Computed values

With RPBE//rev-vdW-DF2, we obtain for bond cleavage in adsorbed CH₃O yielding CH₃* + O* on the Mo/Si termination of tetragonal MoSi₂(110) an activation barrier relative to the adsorbed reactant of 1.42 eV.
With DFT-HSE06, we obtain for a V_{O}-Sr_{Hf} pair in baddeleyite-type HfO₂ (3-coordinate O site, mean O–Hf bond length 2.08 Å, spin-only moments 1 μB (charge -1) and 0 μB (charge -2)) a (−1/−2) level relative to the valence band maximum of 4.95 eV and a (−1/−2) level's depth below the conduction band minimum of 0.77 eV.
Calculations on the band of the rock of CH2 bonded to two C (mixed with the rock of CH3 bonded to C; one mode per cell) at the reacting site after the step N-H* + Ru(EtCp)(dmpd) → N-Ru(EtCp)* + Hdmpd (dmpd = 2,4-dimethylpentadienyl) on (0001) surface of β-Si₃N₄ bearing 6.0 NH₂ and 6.0 NH per square nanometer (cell area 1.5 nm²) with r2SCAN+rVV10 (remark: the product may have lower forms) yield a portion of the band attributable to the stated motion of 33 %.
Calculations on Mn on Ti's site in tetragonal SrTiO3 (I4/mcm) (charge -2, spin 5/2, about Ci symmetry, nucleus: Ti with 6 O at 1.81 to 2.03 Å, 3.88 Å from the atom with the most spin, mean of 4 alike) with PBEsol on HSE06 geometries (remark: not checked against measurements; some of the distortion may be the host's own) yield a ⁴⁷Ti quadrupolar coupling constant of -23.1 MHz.
Calculations on a V_O+NH defect near the interface of orthorhombic-phase HfO₂(100) on amorphous SiO₂ (d = 0.3 Å from interface 1, in the o-HfO₂ region) with HISS (remark: one site in one model; includes a wider rearrangement of the stack; not checked against measurements) yield an E_bind (>0 = bound) relative to free NH•, charge +1 before and after of 4.54 eV.
Calculations on a Cu_{Si} center in Si₂N₂O (#36) (charge state -3) with DFT-r2SCAN (remark: such values missed their lab check) yield an initial-state shift in N 1s core-electron binding energy (ΔCEBE) from its perfect-crystal value, for a single atom 1.9 Å from the defect center of -3.57 eV, a N 1s binding-energy shift from the defect-free crystal in the initial-state approximation (average of 2 atoms 2.0 Å from the defect center) of -3.65 eV, an initial-state shift in O 1s core-electron binding energy (ΔCEBE) from its perfect-crystal value, for a single atom 2.0 Å from the defect center of -4.32 eV, a N 1s binding-energy shift from the defect-free crystal in the initial-state approximation (average of 2 atoms 3.3 Å from the defect center) of -2.05 eV, an initial-state shift in O 1s core-electron binding energy (ΔCEBE) from its perfect-crystal value, for a single atom 3.4 Å from the defect center of -1.98 eV and an initial-state shift in N 1s core-electron binding energy (ΔCEBE) from its perfect-crystal value, for a single atom 3.4 Å from the defect center of -1.88 eV.
With DFT-HSE06, we obtain for a Mn_{Zn} center in ZnO (charge 0, spin 5/2, about C3v symmetry, nucleus: Mn with 4 O at 2.03 to 2.04 Å, part of the defect and with the most spin) a spin density integrated over the atom's Voronoi cell of 4.629 electrons, a s-orbital spin population in the atom's PAW sphere of 0.023 electrons, a Np↑ − Np↓ in the atom's PAW sphere of 0.051 electrons and a d-orbital spin population in the atom's PAW sphere of 4.429 electrons.
With LAK with a full core hole on r2SCAN geometries, we obtain for an O atom (neighbours In at 2.21 Å (which has 5 O), In at 2.29 Å (5 O), In at 2.31 Å (5 O), In at 2.39 Å (5 O); 1.84 Å from the defect) at an O vacancy (charge +2; the missing O was bonded to 4 In and 1 Zn; nearest metals In at 2.3 Å, In at 2.3 Å, Zn at 2.4 Å, In at 2.4 Å and In at 2.5 Å) in amorphous In-Zn oxide (In:Zn = 2:1) (1 eV broadening, energy scale calibrated to ZnO's measured peak) (remark: not checked against measurements; a learned potential made the glass) a σ_peak (O K-edge absorption, 1st of 3 peaks) of 1.07 Mb, an O K-edge absorption cross section at the 2nd of 3 peaks of 0.73 Mb and an oxygen K-edge X-ray absorption cross section at peak 3 of 3 of 0.37 Mb.